## ZnFePO5 (P-1), neutral Fe-on-Zn antisite, 32-atom cell
HSE06 hybrid DFT results
remark: doubtful
calculated maximum gap around the Fermi energy: 1.693 eV